Computed values

| crystal | symmetry | system | theory | remark | result | measured |
|---|---|---|---|---|---|---|
| Cd6Se5Te | R3, no. 146 | [0001] axis strained by +3%, remaining dimensions unchanged | r²SCAN+D3(BJ) | - | me* 0.09 m_0 | - |
| CuH4CoO4 | P-1 | +0.8% uniaxial strain along [100] | rVV10 | - | lattice parameter along the a axis 3.329 Å; b lattice parameter 4.600 Å; c-axis lattice parameter 5.482 Å; theoretical density 3.807 g/cc; ⟨dNN⟩ 1.188 Å; shortest Cu nearest-neighbour distance 1.997 Å | - |
| Hf3Si3N8 | Pm, no. 6 | - | PET-MAD-S 1.6 (machine-learned potential) | - | E_form -1.36 eV/atom | - |
| Au2AgSb | P-6m2, no. 187 | - | WC | - | average DOS within approximately ±0.2 eV of the Fermi level 0.440 states/eV per atom; average band velocity magnitude at EF 8.338 10⁵ m/s | - |
| hexagonal lanthanum sesquioxide | - | - | GGA-PBEsol | doubtful | hole effective mass (harmonic mean over directions) 1.976 m_0 | - |
| iron difluoride | P42/mnm, no. 136 | - | GGA-PBEsol | not the ground state | theoretical density 4.398 g/cc; ⟨dNN⟩ 2.020 Å; lattice parameter along the a axis 5.032 Å; c-axis lattice parameter 2.799 Å; mean distance d_avg of the 6 nearest atoms from the Fe site 2.060 Å | density = 4.28 g/cm³ (rutile), a = 4.697, c = 3.309 Å (rutile) |
| GeCSe4 | C2/m, no. 12 | - | GGA-PBEsol | - | calculated band gap 0.35 eV | - |
| Fe2CoNi | P4/mmm, no. 123 | biaxially strained by +1% in the (001) plane | GGA-PBEsol | - | magnetic moment 1.64 μB per atom | - |
| InGa2As3 | I-4m2 | - | GFN1-xTB (tight binding) | - | Voigt–Reuss–Hill shear modulus 23.01 GPa; VRH Young's modulus 61.28 GPa; elastic stiffness c11 95.93 GPa; elastic stiffness c12 36.38 GPa; elastic stiffness c13 49.38 GPa; elastic stiffness c33 83.85 GPa | - |
| BiCrMoO6 | P42nm, no. 102 | - | PBE+U | - | E_form -1.97 eV/atom | - |
| yttrium trichloride | P63/m, no. 176 | - | WC | doubtful: it includes the strain energy of another functional's geometry | E_form -2.37 eV/atom | YCl3 (C2/m): formation enthalpy = -974.3 kJ/mol, or -2.524 eV/atom (298 K) |
| magnesium metasilicate | R32, no. 155 | - | rigid-ion Morse (force field) | - | Voigt–Reuss–Hill shear modulus 75.16 GPa; VRH Young's modulus 201.9 GPa; elastic stiffness c11 339.8 GPa; elastic stiffness c12 177.6 GPa; elastic stiffness c13 110.5 GPa; elastic stiffness c33 457.0 GPa | MgSiO3 (perovskite, Pnma): shear modulus = 177 GPa (298 K, Brillouin scattering); MgSiO3 (phase not stated): Young's modulus = 90 GPa (ceramic) |
| Bi2PtSnO6 | R-3, no. 148 | - | LAK | doubtful: it includes the strain energy of another functional's geometry | E_form -1.12 eV/atom | - |
| Ga4Br7 | R-3m, no. 166 | - | r²SCAN | - | lattice parameter along the a axis 7.361 Å; c-axis lattice parameter 44.94 Å; theoretical density 3.960 g/cc; ⟨dNN⟩ 2.566 Å; shortest Br nearest-neighbour distance 2.327 Å; longest center-to-vertex distance in the Br coordination polyhedron 2.547 Å | - |
| InSb | P4/mmm | - | optB88-vdW | - | average DOS within approximately ±0.2 eV of the Fermi level 0.577 states/eV per atom | - |
| SnWO5 | I4mm, no. 107 | at a pressure of 3 GPa | GGA-PBE | - | lattice parameter along the a axis 5.325 Å; c-axis lattice parameter 9.177 Å; theoretical density 4.882 g/cc; ⟨dNN⟩ 1.861 Å; shortest W nearest-neighbour distance 1.793 Å; longest center-to-vertex distance in the W coordination polyhedron 1.864 Å | - |